Within PBEsol on r²SCAN geometries, cobalt interstitial in amorphous WO₃ (electron chemical potential at midgap) (remark: not checked against measurements; a learned potential made the glass) is found to have a q of the most stable charge state of 2 e.
a 5-layer stack of H-MoTe2 in AbA BcB AbA BcB CaC stacking (stacking listed bottom to top, anions in uppercase) was studied in optB86b-vdW (remark: not checked against measurements; sensitive to the choice of valence shells), where its interplanar spacing across the van der Waals gap between layers 1 and 2 from the bottom equals 3.445 angstrom, its interplanar spacing across the van der Waals gap between layers 2 and 3 from the bottom equals 3.449 angstrom, its interplanar spacing across the van der Waals gap between layers 3 and 4 from the bottom equals 3.449 angstrom and its interplanar spacing across the van der Waals gap between layers 4 and 5 from the bottom equals 3.445 angstrom.
one Si atom on free-standing monolayer h-BN with a 21.8° tilt boundary of pentagons and heptagons, with B-B bonds (the relaxed defect's two sides differ, and one is called the upper, where it lands from above) was studied in r²SCAN+rVV10, where its harmonic frequency of the adsorbate's highest mode (frozen substrate) equals 403 cm-1, its 2nd highest guest harmonic frequency in the rigid-sheet approximation equals 278 cm-1 and its harmonic frequency of the adsorbate's 3rd highest mode (substrate held fixed) equals 127 cm-1.
Within DD-RSH-CAM, Bi on Ga's site in zinc-blende GaSb [F-43m] (remark: an unsure finite-size correction) is found to have a zero-phonon line energy E_ZPL for capture of an electron by the defect with charge +1 of 0.60 eV, a Franck–Condon relaxation energy on electron trapping by the +1 charge state of 0.15 eV, a ⟨ħω⟩ (e⁻ capture, initial q = +1) of 16 meV, a classical nonradiative multiphonon (NMP) barrier for electron capture in charge state +1 of 0.34 eV, a PL peak position for radiative electron capture by the +1 charge state of 0.45 eV and a PL FWHM (300 K, electron capture, initial charge +1) of 0.21 eV.
Within CCSD(T)//ωB97X-D3(BJ), the gas-phase ion-pair formation e⁻ + Mg(NH2)(OtBu) → Mg(NH2)⁻ + OtBu⁺ (rearranged) + e⁻ (remark: not checked against measurements) is found to have a thermochemical reaction threshold ΔE(0 K) of 9.18 eV.
The reaction O-Ta(NMe2)2(OH)2* + H2O → O-Ta(NMe2)(OH)3* + HNMe2 (co-reactant's ligand exchange; following O-H* + Ta(NMe2)5 → O-Ta(NMe2)4* + HNMe2 and then O-Ta(NMe2)4* + H2O → O-Ta(NMe2)3(OH)* + HNMe2 and then O-Ta(NMe2)3(OH)* + H2O → O-Ta(NMe2)2(OH)2* + HNMe2; the grafted Ta is bonded to one O and one OH of the surface) on α-cristobalite SiO₂(101) surface with 4.9 single silanol groups/nm² (1.63 nm² supercell) was studied in HSE06-D3(BJ)//r²SCAN+rVV10 with a ωB97M-V cluster correction (remark: r2SCAN+rVV10 missed its lab check on barriers), where its intrinsic activation energy (adsorbed state to transition state) equals 0.44 eV, its ΔE‡ relative to separated reactants equals -0.29 eV, its reverse barrier from the adsorbed products equals 1.18 eV and its maximum rise in energy from any state to a later one on the full reaction and desorption profile equals 1.38 eV.
Within HSE06-D3(BJ)//r²SCAN+rVV10, the etch step (*Si)2(*SiF)GeF → the surface without it + GeF2(g) (GeF2 leaving, with its neighbour's F; Ge in place of the reacting Si atom) on Si(100)-(2×1) passivated with one F per dimer atom (two per dimer) (1.18 nm² surface cell) (remark: r2SCAN+rVV10 missed its lab check on barriers; for the first to leave a perfect terrace; the products lie above the transition state; the saddle covers only part of the step) is found to have an Ea of 2.15 eV.
An In atom (bonded to 6 O at 2.09 to 2.32 Å) in a-InZnO (In:Zn = 1:2) (undefected host, quenched structure no. 5) was studied in r²SCAN (remark: such values missed their lab check, which had only other elements; a learned potential made the glass), where its ¹¹⁵In C_Q equals -224 MHz and its asymmetry parameter η of the electric field gradient tensor equals 0.56.
calcium-doped ZrO₂ in the polar Pca2_1 phase, Ca on 6.25% of cation sites with compensating V_O on 3.12% of O sites ((111) film, 0% biaxial strain, one Zr₃₀Ca₂O₆₂ SQS, lowest-barrier unconstrained switching path found, 32 f.u.) was studied in r²SCAN+rVV10 (remark: not checked against measurements; the polar phase is strongly distorted), where its polarization switching barrier equals 57.8 meV per formula unit.
Within r²SCAN on HSE06 geometries, a Cr-for-Ti substitution in tetragonal strontium titanate (charge +1, spin 1/2, about C1 symmetry, nucleus: O with 1 Ti at 1.83 Å, 1 Cr at 2.11 Å and 4 Sr at 2.70 to 2.77 Å, 2.11 Å from the atom with the most spin) (remark: some of the distortion may be the host's own) is found to have a quadrupolar coupling constant χ of oxygen-17 of -1.69 MHz and a spin density integrated over the atom's Voronoi cell of 0.011 electrons.
Within DD-r²SCAN + one-dimensional multiphonon theory with HSE06 coupling, Hf on Al's site in θ-Al2O3 [C2/m] (on the Al site with 6 O neighbours at a mean 1.93 Å, net spin 0 μB at charge +1 and 1 μB at charge 0) (remark: near or past the s-wave limit, so it only shows fast capture; such values missed their lab check badly, and real capture can be far faster) is found to have an electron-capture cross section of the +1 charge state at room temperature, direct multiphonon process of 3.9e-13 cm².
One CO2 molecule in amorphous As2Se3 (at one cell's bottleneck, centred 2.23 Å from the nearest atom of the undisturbed glass, closest contact C to As 2.92 Å) was studied in r²SCAN+rVV10 (remark: a learned potential made the glass; a lower path may be missing), where its jump length across the barrier equals 3.2 angstrom, its greatest start-to-end displacement of an atom of the glass matrix in the activated hop equals 0.9 angstrom, its single-jump Ea from the less stable side (coarser settings) equals 0.25 eV and its activation energy for that single hop out of the deeper well (coarser computational settings) equals 0.29 eV.